First-principles data

| Compound | Space group | System | Method | Remark | Result |
|---|---|---|---|---|---|
| ZrNb3C3 (zirconium niobium carbide) | R3m | (11-20) surface plane, 6.3 Å thick film | r2SCAN+SOC | - | average DOS within approximately ±0.2 eV of the Fermi level 0.706 states/eV per atom |
| Al2TaNbO8 | Cm | - | HSE06 | - | calculated largest spacing between adjacent energy levels near the Fermi level 5.324 eV; calculated HOMO-LUMO energy gap ΔEHL 5.324 eV |
| monoclinic Cu2SiS3 | - | vanadium atom occupying a Si lattice site, 12.5% V doping | PBEsol | - | net spin magnetisation per cell 1 μ_B; maximum local spin moment 0.957 μ_B |
| GdCrO3 | Pnma | - | PBEsol | not the ground state | E_form -2.8 eV per atom |
| (10-10)-oriented intermetallic Y3NiZn2Al3 surface | P-62m | 18.0 Å thick film | HSE06 | - | WF 3.0 eV |
| TiPd4 | I4/m | (001) surface, 5.8 Å film | PBEsol | - | average DOS within approximately ±0.2 eV of the Fermi level 0.730 states/eV per atom |
| TiSnPtS6 (titanium tin platinum sulfide) | R3 | nanosheet, 1-layer slab | r2SCAN+D3(BJ) | - | average nearest-neighbor distance 2.411 Å; separation of the outermost nuclei along the surface normal 2.777 Å; lattice parameter along the a axis 6.115 Å |
| TaSn3S8 | P-3m1 | As substituting for S (site 4 of 4), 1 in 24 | BEEF-vdW | doubtful: it includes the strain energy of another functional's geometry | substitutional energy 2.0 eV |
| intermetallic ZrAu2Ga | Fm-3m | - | GAM | doubtful | average DOS within approximately ±0.2 eV of the Fermi level 0.371 states/eV per atom; average Fermi velocity 6.807 10⁵ m/s |
| CdMg4O5 | I-4 | - | r2SCAN | - | calculated band gap 3.0 eV |
| Hg4S3Se | P3m1 | neutral S vacancy (site 1 of 6), 48-atom cell, from the pure elements | LDA | doubtful: it includes the strain energy of another functional's geometry | energy of formation 1.8 eV |
| B7N4P3 | Cm | nanosheet, 2L | rVV10 | - | cleavage energy 0.4 J/m2 |
| intermetallic PtSn2 | P21/c | - | HSE06 | - | average DOS within approximately ±0.4 eV of the Fermi level 0.359 states/eV per atom |
| Zr6AlO (zirconium aluminum oxide) | R-3 | - | PBEsol | - | volume per atom 19 Å³/atom |
| (11-20)-oriented intermetallic Ta2W2Mo surface | R-3m | 9.0 Å thick film | r2SCAN | - | average nearest-neighbor distance 2.706 Å; vertical distance between the film's topmost and bottommost nuclei 6.890 Å; minimum distance between any two atoms 2.686 Å |
| CaZrGe2O7 | C2 | - | PBEsol | doubtful: the cell is unstable against strain in DFT | K0 123 GPa |